First-principles data

amorphous Ga-Zn oxide (Ga:Zn = 1:1), O atom (bonded to 1 Ga and 3 Zn; to 1 Ga and 2 Zn without the defect; 2.84 Å from the defect) at interstitial H (charge -1; as H on metal; nearest metals Zn at 1.6 Å, Ga at 2.1 Å, Ga at 2.4 Å, Zn at 3.0 Å and Zn at 3.1 Å) by HSE06 on r2SCAN geometries (remark: such values missed their lab check; a learned potential made the glass; usually not the lowest form at this charge) => oxygen-17 quadrupolar coupling C_Q -2.79 MHz
amorphous In-Ga-O with In:Ga = 1:5, O atom (bonded to 3 Ga; 2.54 Å from the defect) at an O vacancy holding two H (charge +2; as one H on metal and a hydroxyl; the missing O was bonded to 3 Ga; nearest metals Ga at 1.9 Å, Ga at 2.2 Å, Ga at 2.3 Å, In at 3.5 Å and Ga at 3.7 Å) by HSE06 on r2SCAN geometries (remark: such values missed their lab check; a learned potential made the glass) => oxygen-17 quadrupolar coupling C_Q 6.36 MHz
amorphous In-Ga oxide (In:Ga = 1:2), O atom (bonded to 2 In and 1 Ga; 3.73 Å from the defect) at an O vacancy (charge 0; the missing O was bonded to 2 In and 1 Ga; nearest metals Ga at 1.5 Å, In at 1.8 Å, In at 2.3 Å, Ga at 3.4 Å and Ga at 3.4 Å) by HSE06 on r2SCAN geometries (remark: such values missed their lab check; a learned potential made the glass) => oxygen-17 quadrupolar coupling C_Q 5.45 MHz
amorphous In-Ga-Zn oxide (In:Ga:Zn = 1:1:2), O atom (bonded to 2 Ga and 1 Zn; 3.70 Å from the defect) at interstitial H (charge -1; as a hydroxyl; nearest metals Ga at 2.3 Å, Zn at 2.5 Å, Ga at 2.5 Å, Ga at 2.8 Å and Zn at 3.0 Å) by r2SCAN (remark: such values missed their lab check; a learned potential made the glass; metals trap two of the electrons, and in HSE06 such forms are almost never as stable as charge +1; includes a lasting rearrangement of the glass) => oxygen-17 quadrupolar coupling C_Q 5.19 MHz, η_Q 0.40
amorphous In-Ga-Zn-O (In:Ga:Zn = 1:2:1), O atom (bonded to 1 In and 2 Ga; 2.23 Å from the defect) at interstitial H (charge -1; as a hydroxyl; nearest metals Ga at 2.4 Å, Ga at 2.5 Å, In at 3.1 Å, Ga at 3.3 Å and Ga at 3.3 Å) by HSE06 on r2SCAN geometries (remark: such values missed their lab check; a learned potential made the glass; metals trap two of the electrons, and in HSE06 such forms are almost never as stable as charge +1; includes a lasting rearrangement of the glass) => oxygen-17 quadrupolar coupling C_Q 3.74 MHz
amorphous In-Ga-Zn-O (In:Ga:Zn = 3:1:2), O atom (bonded to 1 In, 1 Ga and 1 Zn; 2.78 Å from the defect) at an O vacancy holding two H (charge 0; as two H on metals; the missing O was bonded to 4 In; nearest metals In at 2.1 Å, In at 2.2 Å, In at 2.5 Å, In at 2.5 Å and Ga at 3.6 Å) by HSE06 on r2SCAN geometries (remark: such values missed their lab check; a learned potential made the glass) => oxygen-17 quadrupolar coupling C_Q 5.04 MHz
amorphous In-Zn-O with In:Zn = 1:1, O atom (bonded to 2 In and 1 Zn; 3.93 Å from the defect) at an O vacancy with one H 2.3 Å away (charge -1; as H on metal; the missing O was bonded to 1 In and 3 Zn; the metals nearest to the vacant site are In at 1.5 Å, Zn at 1.7 Å, Zn at 1.9 Å, Zn at 2.4 Å and Zn at 3.4 Å) by LAK on r2SCAN geometries (remark: such values missed their lab check; a learned potential made the glass; it may ionize in a larger cell; metals trap two of the electrons, and in HSE06 such forms are almost never as stable as charge +1) => oxygen-17 quadrupolar coupling C_Q -3.59 MHz
non-crystalline In2O3, O atom (bonded to 4 In at 2.05 to 2.57 Å), non-defective cell, melt-quench realization 6 by HSE06 on r2SCAN geometries (remark: such values missed their lab check; a learned potential made the glass) => oxygen-17 quadrupolar coupling C_Q 3.29 MHz
amorphous In-Ga-Zn oxide (In:Ga:Zn = 1:4:1), O atom (bonded to 2 Ga and 1 Zn at 1.84 to 2.04 Å), defect-free, quenched sample 6 by r2SCAN (remark: such values missed their lab check; a learned potential made the glass) => oxygen-17 quadrupolar coupling C_Q 4.18 MHz, η_Q 0.64
amorphous In-Ga-Zn oxide (In:Ga:Zn = 2:1:1), O atom (of a hydroxyl; neighbours Ga at 1.91 Å (which has 4 O), Zn at 2.00 Å (4 O), In at 2.47 Å (7 O); H at 0.981 Å; 0.98 Å from the defect) at interstitial H (charge -1; as a hydroxyl; nearest metals Ga at 2.2 Å, Zn at 2.3 Å, In at 2.4 Å, In at 3.0 Å and In at 3.0 Å) by r2SCAN (remark: such values missed their lab check; a learned potential made the glass; it may ionize in a larger cell; metals trap two of the electrons, and in HSE06 such forms are almost never as stable as charge +1) => oxygen-17 quadrupolar coupling C_Q -5.46 MHz, η_Q 0.31
amorphous In-Ga-Zn-O (In:Ga:Zn = 2:1:2), O atom (bonded to 2 In and 1 Zn at 1.92 to 2.07 Å), non-defective cell, melt-quench realization 7 by HSE06 on r2SCAN geometries (remark: such values missed their lab check; a learned potential made the glass) => oxygen-17 quadrupolar coupling C_Q 5.87 MHz
amorphous In-Ga-O with In:Ga = 3:1, O atom (bonded to 4 In; 3.14 Å from the defect) at an O vacancy (charge +2; the missing O was bonded to 3 In and 1 Ga; nearest metals Ga at 2.0 Å, In at 2.3 Å, In at 2.7 Å, In at 2.8 Å and In at 3.1 Å) by r2SCAN (remark: such values missed their lab check; a learned potential made the glass) => oxygen-17 quadrupolar coupling C_Q 2.07 MHz, η_Q 0.68
amorphous In-Ga-Zn-O (In:Ga:Zn = 5:1:3), O atom (bonded to 3 In and 1 Zn; 2.93 Å from the defect) at interstitial H (charge -1; as H on metal; nearest metals Zn at 1.7 Å, In at 1.9 Å, In at 2.7 Å, In at 3.3 Å and Ga at 3.3 Å) by r2SCAN (remark: such values missed their lab check; a learned potential made the glass; usually not the lowest form at this charge) => oxygen-17 quadrupolar coupling C_Q 2.05 MHz, η_Q 0.62
amorphous In-Zn-O with In:Zn = 2:1, O atom (bonded to 3 In and 2 Zn; to 2 In and 2 Zn without the defect; 3.89 Å from the defect) at an O vacancy (charge +2; the missing O was bonded to 4 In and 1 Zn; nearest metals In at 2.3 Å, In at 2.3 Å, Zn at 2.4 Å, In at 2.4 Å and In at 2.5 Å) by HSE06 on r2SCAN geometries (remark: such values missed their lab check; a learned potential made the glass) => oxygen-17 quadrupolar coupling C_Q -1.15 MHz
amorphous In-Ga-Zn-O (In:Ga:Zn = 5:1:6), O atom (bonded to 1 Ga and 3 Zn; 3.71 Å from the defect) at an O vacancy (charge +2; the missing O was bonded to 2 In and 2 Zn; nearest metals Zn at 2.2 Å, In at 2.2 Å, Zn at 2.6 Å, In at 2.6 Å and Ga at 3.3 Å) by r2SCAN (remark: such values missed their lab check; a learned potential made the glass) => oxygen-17 quadrupolar coupling C_Q -1.93 MHz, η_Q 0.61
amorphous In-Ga-Zn-O (In:Ga:Zn = 2:1:3), O atom (neighbours Ga at 1.99 Å (which has 5 O), Zn at 2.03 Å (4 O), Zn at 2.03 Å (4 O), In at 2.22 Å (5 O); 2.44 Å from the defect) at an O vacancy holding one H (charge +1; as H on metal; the missing O was bonded to 3 In and 1 Zn; nearest metals In at 2.0 Å, In at 2.1 Å, Zn at 2.5 Å, In at 2.6 Å and Zn at 3.2 Å) by HSE06 on r2SCAN geometries (remark: such values missed their lab check; a learned potential made the glass; the sign means little, as η is near 1) => oxygen-17 quadrupolar coupling C_Q 1.69 MHz, η_Q 0.92